Simulation summary

rhombohedral TiMn2B6 in R-3m by MACE-MPA-0 (machine-learned potential) => ΔH_mix relative to MnB2 (P6/mmm) and TiB2 (P6/mmm) 48.32 meV per atom